Simulation summary

## aq. HO<sub>2</sub>⁻ oxidation of SiF<sub>3</sub>-SiH<sub>3</sub> (Si-Si bond, Si cluster model), 3 additional explicit water molecules, 1 M etchant, stepwise oxidation
LC-ωPBE-D3(BJ)/SMD//B3LYP-D4 results
remark: this method missed its lab check
Gibbs energy of the first transition state relative to the separated reactants (Si-O forms and 2 H transfers, 25 °C): 35.2 kJ/mol
Gibbs energy of the first intermediate relative to the separated reactants (adduct, 25 °C): -63.7 kJ/mol
Gibbs energy of the second transition state relative to the separated reactants (Si-O forms and 3 H transfers, 25 °C): 1.0 kJ/mol
Gibbs energy of the second intermediate relative to the separated reactants (adduct, 25 °C): -28.8 kJ/mol
Gibbs energy of the third intermediate relative to the separated reactants (adduct, 25 °C): -52.3 kJ/mol

## insertion InCl<sub>3</sub>(g) + GeH<sub>2</sub>(g) → In(GeH<sub>2</sub>Cl)Cl<sub>2</sub>(g)
ωB97X-D3(BJ) results
Hirshfeld charge on the In in the product: 0.52 e
Hirshfeld charge on the Ge in the product: 0.23 e

## non-crystalline In-Ga oxide of metal composition In:Ga = 2:1, O atom (bonded to 4 In; to 3 In without the defect; 2.60 Å from the defect) at an O vacancy holding one H (charge -1; as H on metal; the missing O was bonded to 2 In and 1 Ga; nearest metals Ga at 1.6 Å, In at 1.9 Å, In at 2.4 Å, In at 3.1 Å and Ga at 3.1 Å)
r2SCAN meta-GGA results
remark: not checked against measurements; a learned potential made the glass; metals trap two of the electrons, and in HSE06 such forms are almost never as stable as charge +1; without the cell's charged background, about 0.2 eV higher per unit of positive charge; with the core hole its sign may differ
initial-state O 1s binding-energy shift (relative to its element's mean in the defect-free film): -0.51 eV
initial-state O 1s binding-energy shift (relative to the same atom without the defect): -0.21 eV

## pristine anatase TiO<sub>2</sub>(101), surface Ti atom (bonded to 5 O, and to S of the adsorbate; 0.7 Å below the adsorbate-free surface's top heavy atom) beside intact adsorbed H2S, surface coverage 0.86 nm⁻²
r2SCAN ΔSCF on r2SCAN+rVV10 geometries results
remark: its lab check passed, but had no case like this; less sure for a transition metal in a compound
core-level Ti 2p3/2 binding-energy shift (relative to the substrate's own line): -0.07 eV
initial-state part of the Ti 2p3/2 shift (relative to the substrate's own line): -0.23 eV
final-state (screening) part of the Ti 2p3/2 shift (relative to the substrate's own line): 0.16 eV

## α-Ga<sub>2</sub>O<sub>3</sub>, B at the Ga position, charge state +4, off-center B, free-carrier scattering neglected, defect concentration 1×10²⁰ cm⁻³
HSE06 (partly with r2SCAN force constants) + T-matrix and Boltzmann transport results
remark: the same calculation in r2SCAN missed its lab check on dopants that give free carriers; the defect's scattering is probably a little low; rough, as an atom is too loosely held to be harmonic
mean phonon-defect scattering rate (1.5 THz): 200 ns⁻¹
mean phonon-defect scattering rate (2 THz): 220 ns⁻¹
mean phonon-defect scattering rate (3 THz): 200 ns⁻¹
mean phonon-defect scattering rate (4 THz): 170 ns⁻¹
mean phonon-defect scattering rate (6 THz): 180 ns⁻¹
mean phonon-defect scattering rate (8 THz): 200 ns⁻¹

## diffusion of subsurface O toward the stepped Ru(10-15) surface, O_sub → O_ads between lowest-energy sites, starting depth ≤ 2.15 Å, weakest-bound of 5 adatoms per cell (4.9 nm⁻²), the rest coadsorbed
r2SCAN+rVV10 on rescaled rev-vdW-DF2 geometries results
remark: not checked against measurements
overall barrier (without zero-point energy): 0.09 eV

## first transition state in the aqueous cleavage of the Si-N bond of SiF<sub>3</sub>-N(SiH<sub>3</sub>)<sub>2</sub> (a cluster model of silicon nitride) by acid hydrolysis with H<sub>3</sub>O⁺, 1 further explicit water, etchant at 1 mol/L, associative path; at this point: Si-O forms
ωB97M-V/SMD//B3LYP-D4 results
Si-N Wiberg bond order (bond to the leaving group): 0.82
intrinsic atomic orbital charge on the central Si: 2.02 e
intrinsic atomic orbital charge on the leaving N: -1.35 e
Si-O Wiberg bond order (forming bond): 0.18

## polar Pca2₁ phase of ZrO<sub>2</sub> with 12.5 cat.% Al and compensating vacancies on 3.12% of O sites, (111) growth plane, 0% biaxial strain, disorder represented by a single quasi-random Zr<sub>28</sub>Al<sub>4</sub>O<sub>62</sub> supercell
DFT-LDA results
remark: not checked against measurements; the polar phase is strongly distorted
lattice constant a: 5.168 Å
lattice constant b: 4.967 Å
lattice constant c: 5.022 Å

## amorphous-phase LaAlO<sub>3</sub>, reaction Al-O + H2O → Al-OH + H-O of one molecule with one Al-O bond, at one 1.71 Å bond between the attacked Al (bonded to 4 O) and the leaving O (bonded to 1 Al and 2 La, at 128° and 130° to the bond), selected for its low transition state
transition-state theory on r2SCAN+rVV10 results
remark: not checked against measurements; a learned potential made the glass; other bonds change too; the search is unsure in glasses with a metal; includes the molecule's move from another atom, where it may react more easily; rough, as the saddle's unstable mode wasn't resolved; the attacked bond doesn't fully break; no tunnelling or back reaction
log10 of the rate constant in s⁻¹ (once the molecule is beside the bond, 400 °C): 10.8
log10 of the rate constant in s⁻¹ (once the molecule is beside the bond, 900 °C): 11.7

## Si<sub>3</sub>Ge in the P-4m2 structure with 1.04% substitution of Si by Sb (3.8×10²⁰ cm⁻³), ordered alloy, periodic neutral dopants, site beside 2 Si and 2 Ge, undoped r2SCAN lattice, site symmetry mm2, no SOC
HSE06 on r2SCAN geometries results
remark: this method missed its lab check; another form is close in energy, and other methods may prefer it
calculated change in the band gap (undoped host with as many electrons in jellium): -0.017 eV

## monoclinic HfO<sub>2</sub>, Ir at the Hf position, charge +2, spin 3/2, about C1 symmetry, nucleus: Hf with 7 O at 2.03 to 2.23 Å, 3.21 Å from the atom with the most spin
HSE06 hybrid DFT results
remark: hardly checked against measurements for such a metal; the ground state is unsure; the isotropic part lacks core polarization
isotropic ¹⁷⁷Hf hyperfine coupling a: 6.20 MHz
axial ¹⁷⁷Hf hyperfine coupling b (A∥ = a + 2b): 0.88 MHz

## zinc-blende BN, Co at the B position, μ<sub>tot</sub>(q = 0) = 2 μB, μ<sub>tot</sub>(q = -1) = 3 μB
HISS results
remark: such values missed their lab check
vertical emission energy if radiative (electron capture at charge 0): 3.74 eV
vertical photoionization energy (electron release from charge -1): 4.90 eV
vertical emission energy if radiative (hole capture at charge -1): 1.75 eV
vertical photoionization energy (hole release from charge 0): 2.92 eV

## near-interface C_O in an a-Al<sub>2</sub>O<sub>3</sub>/a-InGa<sub>3</sub>Zn<sub>2</sub>O<sub>8</sub> stack, z = 1.0 Å into amorphous InGa<sub>3</sub>Zn<sub>2</sub>O<sub>8</sub>, with z = 0 at interface 1
TASK results
remark: one site in one model; a metastable level in HSE06; a nearby site is lower; a lower state of another sort isn't counted; includes a wider rearrangement of the stack; an unsure charge correction; the same calculation in HSE06 missed its lab check
transition level above valence band of amorphous InGa3Zn2O8 (+4/+3): 1.69 eV

## Mo<sub>3</sub>Si [Pm-3n], N in an interstitial position, most stable position, N coordination: 1 Si + 2 Mo
r2SCAN meta-GGA results
remark: rough, from a coarse k-mesh
relaxation volume: 9.4 Å³

## bare Co(0001) surface, ordered monolayer of the amine C10H6F17N (R-NH2 → RNH2*, R = 1H,1H,2H,2H-perfluorodecyl), 1-molecule cell, 3.17 molecules/nm²
rev-vdW-DF2 results
remark: this kind of calculation missed its lab check; such changes were mostly too negative
change in work function on coating: -1.33 eV

## aqueous germanium–germanium bond oxidation in the GeH<sub>2</sub>(GeH<sub>3</sub>)–GeH<sub>3</sub> cluster model of Ge with HO<sub>2</sub>⁻ as the oxidant, 6 additional explicit water molecules, 1 M etchant, single-step oxidation
LC-ωPBE-D3(BJ)/SMD//B3LYP-D4 results
remark: this method missed its lab check
Gibbs energy of the reactant complex relative to the separated reactants (25 °C): 18.1 kJ/mol
Gibbs energy of the transition state relative to the separated reactants (2 Ge-O bonds form, Ge-Ge breaks and O-O breaks, 25 °C): 153.1 kJ/mol
Gibbs energy of the product complex relative to the separated reactants (25 °C): -319.0 kJ/mol